{"formula": "2-atom rhenium nucleus on α-cristobalite SiO2(101) bearing 4.9 single (non-geminal) silanols per nm²", "case": "lowest-energy structure found, unreacted with the surface", "xc": "PBEsol", "remark": "the same calculation in r2SCAN+rVV10 missed its lab check; rests on an intact structure that is metastable against reacting with the surface", "binding energy per atom against isolated adatoms (positive if bound) [eV]": 2.70, "energy to detach one atom as an isolated adatom [eV]": 5.39, "energy per atom relative to the bulk metal [eV]": 5.74, "binding energy per atom against free atoms (positive if bound) [eV]": 3.05}
{"formula": "2-atom Co cluster adsorbed on Cl-passivated Si(100)-2×1, one Cl bonded to every dimer atom", "case": "lowest-energy configuration found, surface reaction allowed", "xc": "PBEsol", "remark": "the same calculation in r2SCAN+rVV10 missed its lab check; an atom lies within the surface; the lowest form lies wholly beneath the top layer; it reacts with the surface, and a lower structure may well be missing", "binding energy per atom against isolated adatoms (positive if bound) [eV]": 0.06, "energy per atom relative to the bulk metal [eV]": 0.68, "binding energy per atom against free atoms (positive if bound) [eV]": 5.14}